the reaction HCOOH* → CHOH* + O* on Co(0001); optB88-vdW//rev-vdW-DF2 (remark: not checked against measurements); reaction energy (each species adsorbed separately) -0.09 eV
CHC* → CH* + C* on N/Ti-terminated TiN(100); rev-vdW-DF2 (remark: not checked against measurements); reaction energy (each species adsorbed separately) 1.54 eV